Calculated properties

[HSE06 hybrid DFT] Al2WO6 (P-31m), (11-20) surface, 7.2 Å thick film (remark: doubtful: the cell's symmetry or starting geometry may have kept it from a lower structure): calculated energy gap = 3.54 eV
[OFR2] TiVGe (Pnma), (001) surface, 16.0 Å film: calculated energy gap = 0.00 eV
[HSE03] BaMgPH (P4/nmm): calculated energy gap = 2.05 eV
[TM] BaBiBO4 (C2/m): calculated energy gap = 3.11 eV